DFT results

At the DFT (PBEsol) level, In₂Ga₃AsP₄ (Imm2) shows a bulk modulus of 74 GPa.

According to DFT (PBEsol), Al₃BP₃As (Pmm2) has a bulk modulus of 93 GPa.

At the PET-MAD-S 1.6 (machine-learned potential) level, KTaN₂ (I4̄2d) shows a bulk modulus of 53 GPa.

According to PET-OMAD-S (machine-learned potential), InB₂N₂P (I4̄m2) has a bulk modulus of 179 GPa.